DFT results

crystal  space group  case  theory  remark  result  experiment
Cu  Fm-3m  (311) surface, 4.3 Å film  PET-MAD-S 1.6 (machine-learned potential)  -  surface energy 1.87 J/m^2  Cu (Fm-3m): mean surface energy = 1.78 J/m²
NbVO4(100) surface  I-4m2  3.9 Å film  GGA-PBE  -  surface energy 0.50 J/m^2  -
Mo2SeTe3  P3m1  neutral Te-site vacancy (V_Te) (site 1 of 3), 24-atom cell, from the pure elements  vdW-DF  doubtful: it includes the strain energy of another functional's geometry  energy of formation 1.67 eV  -
NaPt3B  P6/mmm  neutral B vacancy, 30-atom cell  GGA-PBEsol  -  density of electronic states g(E) within roughly 0.4 eV on either side of the Fermi level 0.354 states/eV per atom  -
cubic GaAs(110) surface  -  4.0 Å film  PBEsol+D3  -  electron affinity 3.53 eV  electron affinity = 4.07 eV (single crystal, (110) face, photoelectric threshold minus gap)
cubic TiSrO3  Pm-3m  Y incorporated on the Sr sublattice (Y_Sr), 1 in 8  rSCAN  -  theoretical widest gap in the density of states around E_F 2.426 eV; theoretical E_LUMO − E_HOMO 0.000 eV  undoped TiSrO3 (cubic perovskite, Pm-3m): band gap = 3.2 eV
AgMn3N  C222  Co incorporated on the Mn sublattice (Co_Mn) (site 2 of 2), 1 in 18  GGA-PBEsol  doubtful  density of electronic states g(E) within roughly 0.4 eV on either side of the Fermi level 0.789 states/eV per atom; spin polarisation in the vicinity of the Fermi level -4.57 %; net magnetic moment of the simulation cell (spin only) 2.705 μ_B; highest spin magnetic moment among all atomic sites 2.524 μ_B  -
SiC  R-3m  -  GGA-PBEsol  -  E_f 0.06 eV atom⁻¹  SiC (phase not stated): formation enthalpy = -66.98 kJ/mol, or -0.3471 eV/atom (298 K)